DFT results

| crystal | symmetry | case | theory | volume [Å³/atom] |
|---|---|---|---|---|
| PtNi | R-3m | -1% isotropic strain within the (11-20) plane | SevenNet-l3i5 (machine-learned potential) | 13.4 |